{"compound": "alpha-VO(TeO3)", "method": "HSE06 hybrid DFT", "computed E_gap [eV]": 2.61}
{"compound": "PdTi3Se6", "space_group": "#148", "method": "HSE06 hybrid DFT", "computed E_gap [eV]": 0.00}
{"compound": "C9H4OF4", "space_group": "#1", "method": "r2SCAN+rVV10", "computed E_gap [eV]": 3.62}
{"compound": "TaNi15Sb4", "space_group": "#123", "method": "r2SCAN meta-GGA", "computed E_gap [eV]": 0.00}
{"compound": "Ba2BiO4", "space_group": "#1", "method": "GW (G0W0@HSE06)", "computed E_gap [eV]": 0.93}
{"compound": "CSO3ClF3", "space_group": "#14", "method": "HSE06 hybrid DFT", "computed E_gap [eV]": 6.61}
{"compound": "Tl4UTe5", "space_group": "#87", "method": "r2SCAN+rVV10", "computed E_gap [eV]": 0.00}
{"compound": "K2MoI2Cl4", "space_group": "#12", "method": "HSE06 hybrid DFT", "computed E_gap [eV]": 1.27}